First-principles data

crystal	space group	case	functional	near-Fermi-level density of states (DOS, window half-width ≈ 0.4 eV) [states/eV per atom]
Ba3YSb2O9	No. 164	neutral vacant O site (next to 2 Sb), supercell of 30 atoms	HSEsol	0.055